{"formula": "gallium monoarsenide", "sg": "#216", "case": "Ga-site Zn at a perfect 60° dislocation with Ga core, Burgers vector 1/2⟨110⟩, line along ⟨110⟩, glide plane (111), core structure: glide set, with a 5/7 ring and a single period, one defect per 16.0 Å of line", "xc": "r2SCAN", "remark": "this method missed its lab check in Si; includes the potential of a charged line, which depends on the cell", "defect–dislocation interaction energy at defect charge q = -1, with attraction counted as positive [eV]": 0.32}
{"formula": "carborundum", "sg": "#186", "case": "nitrogen on the carbon sublattice at the C core of a basal 90° Shockley partial, 4H polytype, Burgers vector 1/3⟨1-100⟩, line along ⟨11-20⟩, glide plane (0001), core structure: glide set, with the single-period reconstruction, one defect per 12.3 Å of line", "xc": "r2SCAN", "remark": "this method missed its lab check in Si; the clean core has a lower form, which was corrected for", "defect–dislocation interaction energy at defect charge q = +1, with attraction counted as positive [eV]": 0.53}